| Crystal | System | Functional | Result |
|---|---|---|---|
| isolated Na⁰–Hg⁰ atom pair | lowest state identified, negative values mean the mercury end is negative | scalar-relativistic r2SCAN | dipole moment at a separation of 2 Å 0.63 D; dipole moment at a separation of 2.2 Å 0.26 D; dipole moment at a separation of 2.4 Å -0.07 D; dipole moment at a separation of 2.6 Å -0.34 D; dipole moment at a separation of 2.8 Å -0.53 D; dipole moment at a separation of 3 Å -0.68 D |
| gaseous ZnCl(OCH2CF3) | name: chloro(2,2,2-trifluoroethoxo)zinc | ωB97M-V without VV10//ωB97X-D3(BJ) | dipole moment 1.99 D |
| gaseous Rh(EtCp)(C2H4) | name: (ethylcyclopentadienyl)(ethylene)rhodium | ωB97M-V without VV10//ωB97X-D3(BJ) | dipole moment 1.02 D |
| an isolated pair of neutral Se and Os atoms | lowest electronic state found, positive if the Os end is positive | scalar-relativistic r2SCAN | dipole moment at a separation of 1.4 Å -0.76 D; dipole moment at a separation of 1.5 Å -0.52 D; dipole moment at a separation of 1.6 Å -0.35 D; dipole moment at a separation of 1.8 Å 0.60 D; dipole moment at a separation of 2 Å 1.95 D |
| gaseous NbCl5(OH2) | name: aquapentachloroniobium | ωB97M-V without VV10//ωB97X-D3(BJ) | dipole moment 2.82 D |
| gaseous Ca(tfac)2 | tfac: trifluoroacetylacetonato | PBE0-D3(BJ) | dipole moment 4.07 D; HOMO energy level -7.27 eV; calculated ε_LUMO − ε_HOMO 5.15 eV; E_ZPVE 470.2 kJ mol⁻¹; standard molar entropy at 298 K 662 J/(mol K); harmonic wavenumber of the most intense infrared absorption 1680 cm^-1 |
| gaseous GeH3NHNH2 | - | ωB97X-D3(BJ) | dipole moment 1.90 D |
| gaseous Te(CF3)Cl | - | PBE0-D3(BJ) | dipole moment 1.72 D; HOMO energy level -7.00 eV; calculated ε_LUMO − ε_HOMO 4.17 eV; E_ZPVE 39.3 kJ mol⁻¹; standard molar entropy at 298 K 361 J/(mol K); harmonic wavenumber of the most intense infrared absorption 1106 cm^-1 |
| gaseous [Ti(SH)4]2 | - | PBE0-D3(BJ) | dipole moment 1.01 D; HOMO energy level -7.56 eV; calculated ε_LUMO − ε_HOMO 4.10 eV; E_ZPVE 204.3 kJ mol⁻¹; standard molar entropy at 298 K 612 J/(mol K); harmonic wavenumber of the most intense infrared absorption 400 cm^-1 |
| isolated S⁰–Bi⁰ atom pair | lowest state identified, negative values mean the bismuth end is negative | scalar-relativistic r2SCAN | dipole moment at a separation of 2.2 Å 2.62 D |
| isolated K⁰–La⁰ atom pair | lowest state identified, negative values mean the lanthanum end is negative | scalar-relativistic r2SCAN | dipole moment at a separation of 2 Å -1.94 D; dipole moment at a separation of 2.2 Å -2.35 D; dipole moment at a separation of 2.4 Å -2.96 D; dipole moment at a separation of 2.6 Å -3.57 D; dipole moment at a separation of 2.8 Å -4.08 D; dipole moment at a separation of 3 Å -4.47 D |
| gaseous RuCpF | - | ωB97X-D3(BJ) | dipole moment 4.00 D |
| gaseous RuF5 | - | PBE0-D3(BJ) | electric dipole moment 0.65 D; HOMO energy level -10.56 eV; calculated HOMO–LUMO separation 4.54 eV; zero-point energy, E_ZPE 30.4 kJ mol⁻¹; standard molar entropy at 298 K 356 J/(mol K) |
| isolated Tc⁰–Cd⁰ atom pair | lowest state identified, negative values mean the cadmium end is negative | scalar-relativistic r2SCAN | dipole moment at a separation of 1.4 Å -3.48 D; dipole moment at a separation of 1.5 Å -3.22 D; dipole moment at a separation of 1.6 Å -2.27 D; dipole moment at a separation of 1.8 Å -1.81 D; dipole moment at a separation of 2 Å -1.37 D; dipole moment at a separation of 2.2 Å -0.37 D |
| gaseous Cu3(C5HF6N2)3 (C5HF6N2 has SMILES FC(F)(F)c1cc(C(F)(F)F)[n-]n1) | from the crystal with space group P-1, 2 formula units per primitive cell | rev-vdW-DF2 | dipole moment 0.05 D; lowest harmonic frequency 8 cm^-1; d_avg(Cu–N) 1.848 angstrom |
| gaseous TiH | name: titanium monohydride | ωB97M-V without VV10//ωB97X-D3(BJ) | dipole moment 2.78 D |